First-principles data

formula & theory & remark & result \\
\hline
AuGa2/GaN(000-1) & r2SCAN with HSE06 band edges & this method failed its lab check & Ec − EF at the interface 1.60 eV; EF − Ev at the interface 1.56 eV \\
cubic LaAlO3(110) with a hexagonal La(0001) overlayer & r2SCAN+rVV10 with HSE06 band edges & this method failed a lab check: a barrier's change between two metals on one substrate & Ec − EF at the interface 0.57 eV; EF − Ev at the interface 4.30 eV \\
P6/mmm YB2(10-11) on P4/mmm K2PdCl4(001) & r2SCAN+rVV10 with HSE06 band edges & this method failed a lab check: a barrier's change between two metals on one substrate & Ec − EF at the interface 0.25 eV; EF − Ev at the interface 2.80 eV \\
Cr3Ge/InP(001) & r2SCAN with HSE06 band edges & this method failed its lab check & Ec − EF at the interface 0.49 eV; EF − Ev at the interface 0.84 eV \\
Zr3Si2/Si(001), with Sc segregation & r2SCAN with HSE06 band edges & this method failed its lab check & Ec − EF at the interface 0.19 eV; EF − Ev at the interface 0.93 eV \\
orthorhombic GdAlO3(100) with a monoclinic TaAs2(100) overlayer & r2SCAN+rVV10 with HSE06 band edges & this method failed a lab check: a barrier's change between two metals on one substrate; 4f levels left out & Ec − EF at the interface 2.69 eV; EF − Ev at the interface 4.15 eV \\
cubic RbGeI3(110) with a fcc Pd(110) overlayer & r2SCAN+rVV10 with HSE06 band edges & this method failed a lab check: a barrier's change between two metals on one substrate & Ec − EF at the interface 1.06 eV; EF − Ev at the interface -0.70 eV \\
antiperovskite Sr3BiN(110) with a tetragonal TiAlN2(001) [rock salt (100)] overlayer & r2SCAN+rVV10 with HSE06 band edges & this method failed a lab check: a barrier's change between two metals on one substrate & Ec − EF at the interface 0.45 eV \\